| compound | space group | case | theory | remark | result |
|---|---|---|---|---|---|
| 6H-BaRuO3 | P63/mmc | - | hybrid DFT (HSE06) | - | near-Fermi-level density of states (DOS, window half-width ≈ 0.4 eV) 0.402 states/eV per atom |
| W3MoS5Te3 | P1 | sulfur-site phosphorus (site 4 of 5), 1 of 10 replaced | r²SCAN+D3(BJ) | - | lattice parameter a 3.312 Å; b 5.691 Å; unit cell dimension c 13.60 Å; ⟨d⟩ from the doped site to its 3 NNs 2.425 Å; change in cell volume per atom -0.783 % |
| CaAg2Cu9 | C2/m | neutral silver vacancy defect, 36-atom simulation cell, with respect to the elemental phases | DFT (r2SCAN) | - | defect formation enthalpy ΔH_f 1.40 eV |
| Cs4MgP2 | R-3m | - | DFT-PBEsol | - | incompressibility 13 GPa |
| SrCu2SiS4 | I-42m | silicon-site indium, 1 of 4 replaced | r²SCAN+D3(BJ)-ATM | - | max. atomic spin moment m_s 0.063 Bohr magnetons |
| Ba2LaRh | P4/nmm | - | PET-OMat-S (machine-learned potential) | - | C44 7.63 GPa; ν_H 0.253; aggregate compressional wave velocity V_P 2.482 km/s; polycrystalline transverse sound velocity 1.427 km/s; θ_D from the mean sound velocity 134.5 K |
| Hf2O | Pnnm | Cl substituting for O, 1 in 8 | MACE-MPA-0 (machine-learned potential) | - | substitution energy 4.90 eV |
| BaPdP | P213 | S substituting for P, 1 in 16 | r²SCAN+D3(BJ)+SOC | doubtful: it includes the strain energy of another functional's geometry | substitution energy -0.74 eV |
| HfFeNi4 | R3m | - | PET-OMat-S (machine-learned potential) | - | heat of formation -0.28 eV/atom |
| NbFeCoGa | F-43m | - | GAM | - | magnetic moment per atom 0.25 μB per atom |
| ZrTiS2Se2 | P2/m | - | vdW-DF-cx | - | computed energy gap 0.00 eV |
| ZrNbCu2Si4 | P4mm | neutral silicon on the copper site, 32-atom simulation cell, with respect to the elemental phases | DFT-PBEsol | - | defect formation enthalpy ΔH_f 0.87 eV |